Within DD-r2SCAN, a Sc atom occupying a Si lattice site neighboring a vanadium atom occupying a Si lattice site in 4H-silicon carbide (on the quasi-cubic site of Si and the quasi-cubic site of Si, net spin 0 μB at charge 0 and 1 μB at charge -1, in a metastable form at charge 0) (remark: such values missed their lab check) is found to have a ΔE_rel at q = 0, initial geometry q = -1 of 0.36 eV, a S (q = 0, from the q = -1 geometry) of 4.1, an effective vibrational quantum ħΩ at charge 0 along the generalized coordinate Q between charge states 0 and -1 of 80 meV, a ΔE_rel at q = -1, initial geometry q = 0 of 0.36 eV, a S (q = -1, from the q = 0 geometry) of 4.2 and an effective vibrational quantum ħΩ at charge -1 along the generalized coordinate Q between charge states 0 and -1 of 79 meV.
Within HSE06, the (S_Si + O_i) complex in diamond cubic silicon (net spin 0 μB at charge +2 and 1 μB at charge +1) (remark: such values missed their lab check) is found to have a ΔE_rel at q = +2, initial geometry q = +1 of 0.24 eV, a S (q = +2, from the q = +1 geometry) of 10, an effective vibrational quantum ħΩ at charge +2 along the generalized coordinate Q between charge states +2 and +1 of 23 meV, a ΔE_rel at q = +1, initial geometry q = +2 of 0.14 eV, a S (q = +1, from the q = +2 geometry) of 7.2 and an effective vibrational quantum ħΩ at charge +1 along the generalized coordinate Q between charge states +2 and +1 of 19 meV.
Within r²SCAN, the (S_O + Li_i) complex in low quartz (silica) (net spin 0 μB at charge +1 and 1 μB at charge 0) (remark: a lower electronic state was found; one charge is never the lowest (negative U); the pair isn't bound at some charges; from an extrapolated curve; such values missed their lab check) is found to have a ΔE_rel at q = 0, initial geometry q = +1 of 3.31 eV.
Within HSE06, the (F_O + H_i) complex in HZO in Pc (on the O site with 1 Hf + 2 Zr neighbours at a mean 2.11 Å, net spin 1 μB at charge -1 and 0 μB at charge -2) (remark: one charge is never the lowest (negative U); from an extrapolated curve; such values missed their lab check) is found to have a ΔE_rel at q = -2, initial geometry q = -1 of 2.15 eV.
A V_Al center in θ-alumina (on the Al site with 4 O neighbours at a mean 1.77 Å, net spin 2 μB at charge +1 and 3 μB at charge 0) was studied in DD-r2SCAN (remark: the spin is unsure; such values missed their lab check), where its ΔE_rel at q = +1, initial geometry q = 0 equals 1.62 eV.
Within r2SCAN with HSE06 band edges, a Co_Ge center in diamond-cubic germanium (remark: an unsure finite-size correction; unreliable, as a larger cell changes the relaxation energy greatly; this method missed its lab check on levels) is found to have a lattice relaxation energy for electron capture by the 0 charge state of 0.15 eV.
The (Mg_Ga + V_Ga) complex in beta-gallium oxide (on the Ga site with 4 O neighbours at a mean 1.84 Å and the Ga site with 4 O neighbours at a mean 1.84 Å, net spin 2 μB at charge +2 and 1 μB at charge +1) was studied in r²SCAN (remark: the same atoms are lower as another defect; one charge would lose its carrier to a band; from an extrapolated curve; such values missed their lab check), where its ΔE_rel at q = +2, initial geometry q = +1 equals 0.79 eV and its S (q = +2, from the q = +1 geometry) equals 19.
Within DD-r2SCAN, Mn on Ti's site in tetragonal SrTiO3 in I4/mcm (net spin 4 μB at charge -1 and 5 μB at charge -2) (remark: depends on the cell's size; may include a distortion of the host itself; such values missed their lab check) is found to have a ΔE_rel at q = -1, initial geometry q = -2 of 1.31 eV, a S (q = -1, from the q = -2 geometry) of 34, an effective vibrational quantum ħΩ at charge -1 along the generalized coordinate Q between charge states -1 and -2 of 33 meV, an effective vibrational quantum ħΩ at charge -2 along the generalized coordinate Q between charge states -1 and -2 of 33 meV and a full width at half maximum of the emission band at 0 K for hole capture at charge -2 of 0.56 eV.
Sb on Ga's site in zinc-blende GaSb in F-43m (net spin 1 μB at charge +1 and 0 μB at charge 0) was studied in DD-r2SCAN (remark: such values missed their lab check), where its ΔE_rel at q = +1, initial geometry q = 0 equals 0.06 eV, its S (q = +1, from the q = 0 geometry) equals 5.1, its effective vibrational quantum ħΩ at charge +1 along the generalized coordinate Q between charge states +1 and 0 equals 10 meV, its ΔE_rel at q = 0, initial geometry q = +1 equals 0.05 eV, its S (q = 0, from the q = +1 geometry) equals 4.7 and its effective vibrational quantum ħΩ at charge 0 along the generalized coordinate Q between charge states +1 and 0 equals 10 meV.
Within HISS, a Tc_Si center in β-silicon nitride (net spin 1 μB at charge +2 and 2 μB at charge +1) (remark: such values missed their lab check) is found to have a ΔE_rel at q = +2, initial geometry q = +1 of 0.76 eV, a S (q = +2, from the q = +1 geometry) of 13, an effective vibrational quantum ħΩ at charge +2 along the generalized coordinate Q between charge states +2 and +1 of 48 meV, a ΔE_rel at q = +1, initial geometry q = +2 of 0.79 eV, a S (q = +1, from the q = +2 geometry) of 13 and an effective vibrational quantum ħΩ at charge +1 along the generalized coordinate Q between charge states +2 and +1 of 49 meV.
The (Ca_Ga + V_Ga) complex in wurtzite gallium nitride in P63mc (net spin 1 μB at charge -1 and 2 μB at charge -2, in a metastable form at charge -2) was studied in DD-r2SCAN (remark: one charge is never the lowest (negative U); the pair isn't bound at some charges; from an extrapolated curve; such values missed their lab check), where its ΔE_rel at q = -2, initial geometry q = -1 equals 1.06 eV and its S (q = -2, from the q = -1 geometry) equals 34.
Within r²SCAN, a N_O center in A-type lanthanum oxide (net spin 1 μB at charge +2 and 0 μB at charge +1) (remark: one charge is never the lowest (negative U); such values missed their lab check) is found to have a ΔE_rel at q = +2, initial geometry q = +1 of 1.17 eV, a S (q = +2, from the q = +1 geometry) of 38, an effective vibrational quantum ħΩ at charge +2 along the generalized coordinate Q between charge states +2 and +1 of 26 meV, a ΔE_rel at q = +1, initial geometry q = +2 of 1.16 eV, a S (q = +1, from the q = +2 geometry) of 41 and an effective vibrational quantum ħΩ at charge +1 along the generalized coordinate Q between charge states +2 and +1 of 24 meV.
Within HSE06, the (Lu_Hf + Lu_Hf) complex in baddeleyite-type hafnium oxide (net spin 1 μB at charge -1 and 0 μB at charge -2, in a metastable form at charge -1) (remark: one charge is never the lowest (negative U); the pair isn't bound at some charges; from an extrapolated curve; such values missed their lab check) is found to have a ΔE_rel at q = -1, initial geometry q = -2 of 0.96 eV and a S (q = -1, from the q = -2 geometry) of 32.
Re on Mg's site in MgO in Fm-3m (net spin 3 μB at charge +2 and 2 μB at charge +1) was studied in DD-r2SCAN (remark: such values missed their lab check), where its ΔE_rel at q = +2, initial geometry q = +1 equals 1.29 eV, its S (q = +2, from the q = +1 geometry) equals 16, its effective vibrational quantum ħΩ at charge +2 along the generalized coordinate Q between charge states +2 and +1 equals 80 meV, its ΔE_rel at q = +1, initial geometry q = +2 equals 1.29 eV, its S (q = +1, from the q = +2 geometry) equals 16 and its effective vibrational quantum ħΩ at charge +1 along the generalized coordinate Q between charge states +2 and +1 equals 78 meV.
Within HSE06, an O_i center in wurtzite zinc oxide in P63mc (net spin 1 μB at charge +1 and 0 μB at charge 0) (remark: from an extrapolated curve; such values missed their lab check) is found to have a ΔE_rel at q = +1, initial geometry q = 0 of 1.02 eV and a S (q = +1, from the q = 0 geometry) of 31.
Within DD-r2SCAN, the (Ga_In + V_In) complex in c-indium oxide (on the In site with 6 O neighbours at a mean 2.18 Å and the In site with 6 O neighbours at a mean 2.19 Å, net spin 1 μB at charge -2 and 0 μB at charge -3, in a metastable form at charge -2) (remark: one charge is never the lowest (negative U); such values missed their lab check) is found to have a ΔE_rel at q = -2, initial geometry q = -3 of 1.12 eV, a S (q = -2, from the q = -3 geometry) of 35, an effective vibrational quantum ħΩ at charge -2 along the generalized coordinate Q between charge states -2 and -3 of 28 meV, a ΔE_rel at q = -3, initial geometry q = -2 of 1.25 eV, a S (q = -3, from the q = -2 geometry) of 35 and an effective vibrational quantum ħΩ at charge -3 along the generalized coordinate Q between charge states -2 and -3 of 33 meV.